First-principles data

r²SCAN run on ZnAl5S8 (F-43m) (remark: metallic, and in good metals electrons carry most of the heat) finished: K/μ = 2.86, v_l = 6.74 km/s, shear wave velocity = 3.29 km/s, average sound velocity = 3.70 km/s, Debye characteristic temperature = 420 K, glass limit of κ_lat = 1.1 W/m-K